Calculated properties

Q: What does r2SCAN on HSE06 geometries give for Mn on Al's site in wurtzite AlN (P63mc) (charge +2, spin 1, about C3v symmetry, nucleus: Al with 4 N at 1.89 Å, 5.02 Å from the atom with the most spin) (remark: the isotropic part lacks core polarization)?
A: The isotropic ²⁷Al HFCC is -0.47 MHz and the ²⁷Al anisotropic hyperfine constant b (A∥ = a + 2b) is 0.15 MHz.